Computed values

Calculations on Ag8Cu8Zn8Sn7TcSe32 (C2) with r2SCAN+rVV10 yield a formation energy of -0.40 eV per atom.
As measured, GeSe (Pnma) has a formation enthalpy of -50.3 kJ/mol (298.15 K). With optB86b-vdW, we obtain for orthorhombic GeSe a formation energy of -0.25 eV per atom.
Calculations on CaNi5 (P6/mmm) (spin-unpolarized) with DFT (r2SCAN) yield a formation energy of -0.04 eV per atom.
Calculations on ordered HgTe0.75Se0.25 (P-43m) with DFT (r2SCAN) yield a formation energy of -0.20 eV per atom.